Calculated properties

r2SCAN + T-matrix and Boltzmann transport gives iron substituting for carbon in zinc blende silicon carbide (q = +2, spin moment 2 μB, Fe relaxed off-site into an interstitial-vacancy-like configuration, defect density 1e20 cm⁻³, without phonon-carrier scattering) (remark: this method missed its lab check on dopants that give free carriers; the defect's scattering is probably a little low; leaves out scattering by the defect's spin or reorientation; may not be converged in the phonon mesh) a κ$_{L}$ reduction at 300 K of 61 % and an increase in thermal resistivity at 300 K of 3.2 m K/kW.